{"compound": "Zr₄InSiC₂ (112̄0)", "space_group": "#187", "system": "6.6 Å slab", "method": "hybrid DFT (HSE06)", "remark": "doubtful: it includes the strain energy of another functional's geometry", "surface formation energy [J/m²]": 2.02}
{"compound": "LaRhNiSnSb (100)", "space_group": "#129", "system": "4.4 Å slab", "method": "DFT (r2SCAN)", "surface formation energy [J/m²]": 1.00}